DFT results

crystal & symmetry & case & method & remark & result \\
\hline
tetragonal LaY$_{2}$In$_{3}$ & P4/mmm & Hg$_{In}$ center (14-fold site), 1 in 12 & BEEF-vdW & doubtful: it includes the strain energy of another functional's geometry & substitution energy 0.18 eV \\
tetragonal Ca$_{5}$Mg$_{4}$Al & P4/mmm & - & TM & doubtful: it includes the strain energy of another functional's geometry & energy of formation -0.09 eV per atom \\